First-principles data

- WTaSe<sub>2</sub>S<sub>2</sub>, 2D sheet: r2SCAN+rVV10 density of states within about 0.2 eV of the Fermi level 0.410 states/eV per atom
- InPt<sub>3</sub> [Pm-3m, No. 221], on the lattice of Ag3In: DFT (PBEsol) mean distance to the nearest neighbour 2.926 Å, mean distance from the Pt site to its 12 nearest neighbours 2.926 Å